Calculated properties

DFT-r2SCAN run on IrNi2Se4 (Imma, orthorhombic) finished: total magnetic moment per atom = 0.0 μB per atom
DFT-r2SCAN run on Sc5Si2Bi (I4/mcm) finished: total magnetic moment per atom = 0.3 μB per atom
DFT-r2SCAN run on GdLuCu2O2S2 (P4mm) finished: total magnetic moment per atom = 0.0 μB per atom
DFT-r2SCAN run on Fe3Al3Si2 (P-1) finished: total magnetic moment per atom = 0.0 μB per atom
DFT-r2SCAN run on RhMg2Na3O6 (C2/m, monoclinic) finished: total magnetic moment per atom = 0.0 μB per atom
DFT-r2SCAN run on YGdB8 (Cmmm, orthorhombic) finished: total magnetic moment per atom = 0.0 μB per atom
DFT-r2SCAN run on CuSc2Y (Immm, orthorhombic) finished: total magnetic moment per atom = 0.0 μB per atom
DFT-r2SCAN run on CuBiF6 (R-3, rhombohedral) finished: total magnetic moment per atom = 0.0 μB per atom
r2SCAN+U run on Pu3AlCs2O12 (C2/m, monoclinic) finished: total magnetic moment per atom = 0.0 μB per atom
DFT-r2SCAN run on Ni2Pt (C2/m) finished: total magnetic moment per atom = 0.7 μB per atom
DFT-r2SCAN run on Ni3La2Ge (P-6m2, hexagonal) finished: total magnetic moment per atom = 0.1 μB per atom
DFT-r2SCAN run on Pt3Ni (C2/m, monoclinic) finished: total magnetic moment per atom = 0.5 μB per atom
DFT-r2SCAN run on CrAl3S6 (R3, rhombohedral) finished: total magnetic moment per atom = 0.0 μB per atom
DFT-r2SCAN run on MgFeRu2C (P4/mmm) finished: total magnetic moment per atom = 0.0 μB per atom
DFT-r2SCAN run on NpScLaO6 (P-31c, trigonal) finished: total magnetic moment per atom = 0.1 μB per atom
DFT-r2SCAN run on Zn2Gd (Imma, orthorhombic) finished: total magnetic moment per atom = 2.6 μB per atom
r2SCAN+rVV10 run on MnTeS (P3m1) finished: total magnetic moment per atom = 1.0 μB per atom
DFT-r2SCAN run on InZn2Rh4V (P4/mmm, tetragonal) finished: total magnetic moment per atom = 0.0 μB per atom
DFT-r2SCAN run on MgZr2C (P63/mmc) finished: total magnetic moment per atom = 0.0 μB per atom
r2SCAN+rVV10 run on La6GeS4 (Cmcm, orthorhombic) finished: total magnetic moment per atom = 0.1 μB per atom
r2SCAN+U+rVV10 run on VScCsI6 (P312, trigonal) finished: total magnetic moment per atom = 0.3 μB per atom
r2SCAN+rVV10 run on PaK2I2Br4 (C2/m, monoclinic) finished: total magnetic moment per atom = 0.1 μB per atom
DFT-r2SCAN run on Mn4CoCuS8 (F-43m, cubic) finished: total magnetic moment per atom = 0.9 μB per atom
DFT-r2SCAN run on NiCoLa2 (Amm2, orthorhombic) finished: total magnetic moment per atom = 0.0 μB per atom